Calculated properties

crystal  symmetry  case  theory  remark  result
orthorhombic ordered Ba0.5Sr0.5TiO3  Imm2  -  PBEsol  -  volume per atom 12 Å3/atom
monoclinic La2Mn3Ir3Ge4  P2/m  ε_biax = -1.5% in the (001) plane  PBEsol  -  volume per atom 17 Å3/atom
tetragonal LiAg3  I4/mmm  -  PBEsol  -  heat of formation -0.1 eV atom⁻¹
trigonal InGaAlP3  P3m1  -  PET-OMat-S (machine-learned potential)  -  bulk modulus B0 71 GPa
trigonal LaYMn2O6  P-3m1  -  PBEsol  -  heat of formation -2.6 eV atom⁻¹
rhombohedral PbZn4SeTe4  R3m  -  PBEsol  -  heat of formation -0.3 eV atom⁻¹
β-MoGe2  -  +1% (001) biaxial strain, out-of-plane dimension fixed  PBE  -  avg. NN distance rNN 2.697 Å; shortest Mo–X distance (X in the first shell) 2.732 Å; longest Mo–neighbour distance in the first coordination sphere 2.803 Å
orthorhombic ordered Ba0.5Sr0.5Hf0.5Zr0.5O3  Pmmm  applied [001]–[010] shear of +0.75%  PBE  doubtful: the cells may differ in a second way, such as a distortion that only some of them made, so their differences needn't come from the stated change  direction-averaged hole mass mh (harmonic mean) 1.189 m₀